alpha-BeO, B atom occupying an O lattice site
functional: r²SCAN
remark: this charge state isn't settled
Q_Bader(B), q = +5: 2.43 e
Q_Bader(B), q = +3: 0.82 e
Q_Bader(B), q = +2: 0.00 e
Q_Bader(B), q = 0: -1.59 e
Q_Bader(B), q = -1: -2.34 e
Q_Bader(B), q = -3: -3.81 e

β-N4Si3 [No. 176], B atom occupying a Si lattice site
functional: r²SCAN
Q_Bader(B), q = 0: 2.27 e
Q_Bader(B), q = -1: 2.29 e

inverse spinel O4SnZn2 [No. 91], B atom occupying a Zn lattice site, at the 4a Wyckoff position with 6 O nearest neighbours, average distance 2.13 Å
functional: r²SCAN
Q_Bader(B), q = +1: 2.42 e

GeSi3 [P-4m2], interstitial B, an ordered alloy
functional: r²SCAN
remark: the guest may have taken a host atom's site; this charge state isn't settled; may be far off, from a poor partition
Q_Bader(B), q = +1: -1.47 e